Calculated properties

- Sr3BCNCl2 (space group Pnma, #62): DFT (r2SCAN) principal component of the electric field gradient at the nitrogen site -1.80 ×10²¹ V/m², EFG asymmetry parameter η at the N site 0.06, modulus of the nitrogen nuclear quadrupole coupling e²Qq/h 0.887 MHz, highest nuclear quadrupole resonance frequency of nitrogen 0.679 MHz
- potassium thallium zirconium oxide K3Tl3ZrO8 (space group R-3m, #166): r2SCAN with spin–orbit coupling valence-band spin-splitting energy 0.00 meV, α (VB spin splitting) 0.00 eV Å, conduction-band spin splitting 0.00 meV, spin-splitting coefficient αCB 0.00 eV Å
- ErNbO4 (space group C2/c): GW (G0W0@r2SCAN) (remark: 4f levels left out) calculated bandgap energy 5.8 eV
- Mg3Hf2Zr2 intermetallic (space group Cmmm, #65): DFT (r2SCAN) electron occupation of the 5d subshell per hafnium atom 3.0, Hf 5d-band center vs. EF (occupied states) -1.53 eV, electron occupation of the 4d subshell per zirconium atom 3.3, Zr 4d-band center vs. EF (occupied states) -1.59 eV